Computed values

tetragonal Ta3 Ti1 (space group #123)
functional: r²SCAN
single-crystal elastic constant C11: 248 GPa
single-crystal elastic constant C12: 114 GPa
single-crystal elastic constant C13: 136 GPa
single-crystal elastic constant C33: 226 GPa
single-crystal elastic constant C44: 59.2 GPa
single-crystal elastic constant C66: 34.9 GPa

monoclinic La2 Pd6 Sb1 (space group #12)
functional: r²SCAN
imaginary dielectric function ε2 (interband only) at 0.5 eV: 57
imaginary dielectric function ε2 (interband only) at 0.75 eV: 37
imaginary dielectric function ε2 (interband only) at 1 eV: 27
imaginary dielectric function ε2 (interband only) at 1.25 eV: 23
imaginary dielectric function ε2 (interband only) at 1.5 eV: 21
imaginary dielectric function ε2 (interband only) at 2 eV: 16